At the SCAN level, Hf$_2$Ga$_2$O$_7$ [C2/m, No. 12] shows a hole effective mass (harmonic mean over directions) of 1.746 m_e.